{"formula": "(La, V)-codoped t-ZrO₂ (P42/nmc) with dopants on 3.12% and 3.12% of cation sites, respectively", "case": "relaxed lattice parameters and positions (zero stress), one Zr₃₀LaVO₆₄ SQS, no configurational averaging", "xc": "r2SCAN+rVV10", "average Bader charge of La [e]": 2.15, "average Bader charge of Zr [e]": 2.70, "average Bader charge of V [e]": 2.31, "average Bader charge of O [e]": -1.33}
{"formula": "(La, W)-codoped t-ZrO₂ (P42/nmc) with dopants on 12.5% and 6.25% of cation sites, respectively", "case": "relaxed lattice parameters and positions (zero stress), one Zr₂₆La₄W₂O₆₄ SQS, no configurational averaging", "xc": "r2SCAN+rVV10", "remark": "the tetragonal cell is distorted, and is tetragonal only on average", "average Bader charge of La [e]": 2.16, "average Bader charge of Zr [e]": 2.69, "average Bader charge of W [e]": 3.13, "average Bader charge of O [e]": -1.33}